Computed values

Compound & Symmetry & Case & Method & Result \\
\hline
SmRhSe3 & Pnma, orthorhombic & - & r2SCAN meta-GGA & ΔHf -1.34 eV per atom \\
NaMgBr3 & Pnma & temperature: 300, mass of: Br, mass: 35.5 & Boltzmann equation in r2SCAN, with Br's mass set to 35.5 & r2SCAN Boltzmann-transport lattice thermal conductivity κ_lat at 300 K, averaged over x, y and z, with the mass of one element artificially changed 0.99 W/(m K); r2SCAN Boltzmann-transport lattice thermal conductivity κl along the best-conducting direction at 300 K after mass substitution on one element 1.04 W/(m K); lowest directional κL at 300 K (r2SCAN, phonon BTE, mass of one element altered) 0.90 W/(m K); lattice thermal conductivity anisotropy κ_max/κ_min at 300 K with one element's mass changed (BTE, r2SCAN) 1.16; mean phonon thermal conductivity of the isotopically pure crystal at 300 K from the Boltzmann transport equation in r2SCAN, with the mass of one element altered 0.99 W/(m K); average frequency-normalised phonon broadening at 300 K from Boltzmann transport in r2SCAN with a modified mass for one element 7.60 % \\